| formula | symmetry | system | functional | remark | electronic density of states near the Fermi level (within about 0.4 eV) [states/eV per atom] |
|---|---|---|---|---|---|
| 6R-TaSe2 | R3m | P substituting for Se (site 4 of 4), 6.25% P | rVV10 | doubtful: the cells may differ in a second way, such as a distortion that only some of them made, so their differences needn't come from the stated change | 0.547 |
| CaPdRuGe2 | I-4m2 | Cu substituting for Pd, 1 in 5 | PBEsol | - | 0.452 |